First-principles data

Compound  Functional  Remark  Schottky barrier to the conduction band [eV]  Schottky barrier to the valence band [eV]
Pd2Ga/Ge (110) contact  r2SCAN with HSE06 band edges  this method failed its lab check  0.62  0.03
Ru2Si/Si (001) contact, with Au segregation  r2SCAN with HSE06 band edges  this method failed its lab check  0.59  0.52